Task: estimate the r2SCAN+rVV10 result for the etch step (*O)3Si(OH) + HF(g) → (*O)2SiF(OH) + *OH (HF breaking the Si-O back bond) on a-SiO2 (1.4 free OH nm⁻²) (at the Si that starts bonded to O at 1.62, O at 1.63, O at 1.65 and O at 1.66 Å, whose 1.66 Å bond breaks, 1.45 nm² cell) (remark: not checked against measurements; one patch of a glass that a learned potential made; one site of one small amorphous model; the surface is metastable, as it has a lower form).
Answer: energy change on adsorption of the intact reactant (negative if bound) -0.43 eV, energy change on forming the product from the separated reactants -2.02 eV and reaction energy from separated reactants to product at the most favorable site found -2.13 eV

Q: What does DD-r2SCAN give for the Ag_Mg defect in rock-salt MgO (in its lowest form at each charge) (remark: the supercell may bias an open shell's anisotropy; not checked against measurements)?
A: The minimum dE_f/dε over defect orientations for biaxial tensile strain in the (001) plane, charge state 0 is -161 meV/%, the maximum dE_f/dε over defect orientations for biaxial tensile strain in the (001) plane, charge state 0 is -35 meV/%, the strain derivative of the defect formation energy for uniaxial stress along [110] (tensile strain positive), charge state 0, minimum over defect orientations is -75 meV/% and the strain derivative of the defect formation energy for uniaxial stress along [110] (tensile strain positive), charge state 0, maximum over defect orientations is -17 meV/%.

Q: What does r2SCAN + spin-orbit coupling give for YAuGe in P63mc, hexagonal (r2SCAN structure)?
A: The areal ballistic conductance for transport normal to the (0001) plane is 0.0347 ×10¹⁵ S/m², the areal ballistic conductance for transport normal to the (10-10) plane is 0.0597 ×10¹⁵ S/m², the areal ballistic conductance for transport normal to the (11-20) plane is 0.0599 ×10¹⁵ S/m² and the areal ballistic conductance for transport normal to the (10-11) plane is 0.0557 ×10¹⁵ S/m².

Task: estimate the PBEsol ΔSCF on r2SCAN+rVV10 geometries result for a Cl atom (bonded to 3 W of the surface; one of 2 alike) of reacted TiCl4 (split into Cl2Ti (on W) and 2 × Cl (on W)) on clean (110) surface of tungsten (coverage 0.88 per nm²) (remark: its lab check passed, but had no case like this; other products may be lower).
Answer: Fermi-referenced Cl 2p3/2 XPS binding energy calibrated to a single measured peak 199.67 eV

Q: What does DLPNO-CCSD(T)/CBS//B3LYP-D4 plus ωB97M-V/SMD solvation give for water-induced Si–O bond rupture in the HSQ model compound SiH(OH)2–OSiH3 in aqueous media (3 further explicit waters, in pure water, associative path) (remark: this method missed its lab check; in ωB97M-V/SMD it lies below a neighboring minimum, so is no barrier from that side)?
A: The Gibbs energy change at 25 °C on going from the separated reactants to transition state 1 (Si-O formation accompanied by 2 H transfers) is 93.9 kJ/mol and the relative Gibbs energy of TS2 (Si-O cleavage and H transfer, 25 °C, separated reactants = 0) is 83.8 kJ/mol.

Task: estimate the r2SCAN+rVV10 result for a free-standing (100) film of 7 cation layers cut from monoclinic (P21/c) Hf0.5Zr0.5O2 (Hf and Zr in alternate planes, bare) (remark: this method missed its lab check).
Answer: relative change in interlayer spacing from the bulk value for cation layers 1 and 2 (layer 1 at the face with the higher vacuum level) -2.2 %, relative change in interlayer spacing from the bulk value for cation layers 2 and 3 (layer 1 at the face with the higher vacuum level) 0.2 %, relative change in interlayer spacing from the bulk value for cation layers 3 and 4 (layer 1 at the face with the higher vacuum level) -0.2 %, relative change in interlayer spacing from the bulk value for cation layers 4 and 5 (layer 1 at the face with the higher vacuum level) 0.0 %, relative change in interlayer spacing from the bulk value for cation layers 5 and 6 (layer 1 at the face with the higher vacuum level) -1.4 % and relative change in interlayer spacing from the bulk value for cation layers 6 and 7 (layer 1 at the face with the higher vacuum level) -2.0 %

Task: estimate the DD-PBE0 result for oxygen interstitial (O_i) in amorphous In-Ga oxide with In:Ga = 2:1 (at a site where it rests at charge 0 as a peroxide ion, with O bonded to Ga at 1.96 Å, Ga at 2.23 Å, and O bonded to Ga at 1.96 Å, In at 2.28 Å) (remark: a learned potential made the glass; not checked against measurements, and a related check on crystals missed; a single hole may be bound too weakly; one site in one model).
Answer: effective U of the defect -0.52 eV

Q: What does rev-vdW-DF2 give for bond scission in adsorbed CH3O yielding CH3* + O* on the Ni/Si termination of NiSi(010) (Miller indices for b < a < c) (remark: not checked against measurements)?
A: The energy of reaction with all species adsorbed separately is -1.28 eV.

Task: estimate the HSE06 on r2SCAN geometries result for an In atom (bonded to 4 O; to 5 O without the defect; 2.49 Å from the defect) at an O vacancy (charge +2; the missing O was bonded to 2 In and 1 Ga; nearest metals In at 1.9 Å, In at 2.5 Å, Ga at 2.7 Å, Ga at 3.4 Å and In at 3.8 Å) in amorphous InGaZnO4 with a low mass density of 4.75 g cm⁻³ (remark: such values missed their lab check, which had only other elements; a learned potential made the glass).
Answer: C_Q (e²qQ/h) of ¹¹⁵In -218 MHz

Q: What does transition-state theory on optB88-vdW//r2SCAN+rVV10 give for the reaction O-H* + Ru(EtCp)2 → O-Ru(EtCp)* + EtCpH (Ru(EtCp)2 = bis(ethylcyclopentadienyl)ruthenium) at a full inhibitor layer of acetylacetone (enol) (bound by Hacac + OH* → C5H7O2* + H2O; 3.3 per nm²) on amorphous HfO2 with 6.7 OH per nm² (1.19 nm² cell, gas at 10 Pa) (remark: not checked against measurements; a higher saddle may lie on the way; a surface atom is drawn up, over an unknown barrier; an unconfirmed saddle; crowded by its periodic images; one patch of a glass that a learned potential made; with estimated vibrations)?
A: The Arrhenius activation energy at 250 °C, relative to the adsorbed state is 3.98 eV and the log10 of the surface reaction rate constant relative to the adsorbed state, k in s⁻¹, T = 250 °C is -25.8.

Q: What does RPBE give for a single ruthenium adatom on Cu(100) whose surface layer is a quarter Si (remark: not checked against measurements; the adatom is metastable, as it's lower once it enters or rearranges the surface; functionals disagree on its spin; the added element's arrangement is assumed)?
A: The hopping diffusion barrier E_hop along the lowest-barrier direction is 1.346 eV and the Ea (exchange mechanism, adatom with surface atom) is 0.047 eV.

Q: What does LC-ωPBE-D3(BJ)/SMD//B3LYP-D4 give for Si-N bond scission by aqueous H2SO4 in Si(NH2)3-NHSiH3 (a model cluster for Si3N4) (3 further explicit waters, etchant at 1 mol/L, its parts already together, associative path) (remark: this method missed its lab check)?
A: The G_rel of the reactant complex (RC) at 25 °C, with the infinitely separated reactants set to zero is -45.6 kJ/mol, the ΔG of TS1 for Si-O bond formation at 25 °C with respect to the separate reactants is -41.5 kJ/mol, the free energy of intermediate 1 (adduct) at 25 °C with respect to the separated reactants is -60.3 kJ/mol, the ΔG(separated reactants → adduct Int2) at 25 °C is -104.0 kJ/mol, the G(TS3, H transfer) − G(isolated reactants) at 25 °C is -104.6 kJ/mol and the Gibbs free energy of the third intermediate (adduct) relative to the separated reactants at 25 °C is -111.6 kJ/mol.

Task: estimate the HSE06+rVV10 on r2SCAN+rVV10 geometries result for single Cs adatom on a free-standing pristine 1T-TiS2 monolayer (remark: not checked against measurements).
Answer: trans-sheet penetration energy barrier measured from the as-landed position 7.91 eV

Q: What does r2SCAN+rVV10 give for substitutional point defect S_N in an unsupported h-BN monolayer (remark: depends on the cell's size; a lower bound, as the guest's own compounds aren't counted; not checked against measurements)?
A: The neutral defect formation energy under B-rich conditions, with μ_S referenced to α-S is 2.29 eV and the neutral defect formation energy under N-rich conditions, with μ_S referenced to α-S is 4.98 eV.

Task: estimate the ωB97M-V//ωB97X-D3(BJ) result for gaseous CoF(CO)⁺ (cation of: carbonylfluorocobalt).
Answer: multiplicity of the electronic ground state 4

Q: What does transition-state theory on r2SCAN+rVV10 give for the reaction [C5H7O2]* + Hf(NMe2)4 → NMe2* + [C5H7O2]Hf(NMe2)3* (Hf(NMe2)4 = tetrakis(dimethylamido)hafnium) at a full inhibitor layer of acetylacetone (enol) (bound by Hacac → C5H7O2* + ½ H2; 3.4 per nm²), less one molecule per cell, on bare TiN(100) (1.78 nm² cell, gas at 10 Pa) (remark: not checked against measurements; other bonds change too; the product can fall back, so it assumes a further step that takes 1 s; with estimated vibrations)?
A: The lg(r_net / s⁻¹) per site, competing pathways excluded, T = 150 °C is -14.7, the lg(r_net / s⁻¹) per site, competing pathways excluded, T = 250 °C is -15.4 and the lg(r_net / s⁻¹) per site, competing pathways excluded, T = 350 °C is -16.2.

Task: estimate the B2GP-PLYP-D3(BJ)//ωB97X-D3(BJ) result for the gas-phase dissociation SiCl3 → SiCl2 + Cl (remark: not checked against measurements).
Answer: bond strength (BDE, 0 K) 2.84 eV

Task: estimate the HSE06 (partly with r2SCAN force constants) + T-matrix and Boltzmann transport result for the P_As defect in zinc-blende GaAs in F-43m, cubic (neutral, 1e20 defects/cm³) (remark: the same calculation in r2SCAN missed its lab check).
Answer: LTC at 300 K with a 20 nm boundary MFP 6.90 W/(m·K), LTC at 300 K with a 100 nm boundary MFP 15.3 W/(m·K) and LTC at 300 K with a 1000 nm boundary MFP 28.9 W/(m·K)

Task: estimate the HSE06-D3(BJ)//r2SCAN+rVV10 with a ωB97M-V cluster correction result for the reaction GaCH3(g) + H* → GaH(CH3)* (insertion in a surface bond) at a surface Si atom on (2×1) phase of H-capped Si(001) (2.36 nm² cell) (remark: not checked against measurements).
Answer: energy change on reactant adsorption (adsorbed minus separated) -0.48 eV and E(product) − E(separated reactants) -1.09 eV

Task: estimate the r2SCAN result for Mg-doped polar orthorhombic HfO2 (Pca2₁) with Mg on 6.25% of cation sites and charge-compensating vacancies on 3.12% of O sites ((111) film at +2% biaxial strain, one quasi-random Hf30Mg2O62 cell, single domain, axis 1 the long one and 3 along the polarization as counted from fluorite) (remark: not checked against measurements).
Answer: C11 272 GPa, C22 367 GPa, C33 381 GPa, C23 114 GPa, C13 73 GPa and C12 96 GPa

Q: What does r2SCAN+rVV10 give for a surface Rh atom (bonded to H and 9 Rh, and to C and Co of the adsorbate; 0.1 Å above the adsorbate-free surface's top heavy atom) beside reacted dicobalt hexacarbonyl tert-butylacetylene (split into C10H10Co2O4 (on Rh) and 2 × CO (on Rh)) on clean (111) surface of rhodium (coverage 1.01 per nm²) (remark: other products may be lower)?
A: The Rh–H bond length is 1.81 Å, the shortest Rh–Rh bond is 2.63 Å, the longest Rh–Rh bond is 2.78 Å, the length of the Rh-C bond to the adsorbed species is 2.22 Å and the length of the Rh-Co bond to the adsorbed species is 2.56 Å.

Q: What does B2GP-PLYP-D3(BJ)//ωB97X-D3(BJ) give for gaseous YCl2I (name: dichloroiodoyttrium) (remark: not checked against measurements; probably a little low, as the bonds to iodine come out too short)?
A: The electron affinity (vertical) is 1.47 eV and the E(neutral) − E(anion) at the anion's equilibrium geometry is 1.72 eV.

Task: estimate the LDA result for germanium-doped Hf0.5Zr0.5O2, antipolar orthorhombic phase (Pbca), dopant concentration 6.25% of cation sites (clamped to the polar phase's (111) plane at -2% biaxial strain, in its own lowest orientation, one quasi-random Hf15Zr15Ge2O64 cell) (remark: not checked against measurements).
Answer: energy relative to the polar orthorhombic Pca2_1 film -17.2 meV per formula unit

Q: What does a collision-limit estimate on CCSD(T)//PBE0-D3(BJ) give for the gas-phase reaction InF3 → InF2 + F (remark: not checked against measurements)?
A: The maximum possible log10 k∞ at 200 °C, k∞ in s⁻¹ is -29.5, the maximum possible log10 k∞ at 300 °C, k∞ in s⁻¹ is -21.4 and the maximum possible log10 k∞ at 400 °C, k∞ in s⁻¹ is -15.6.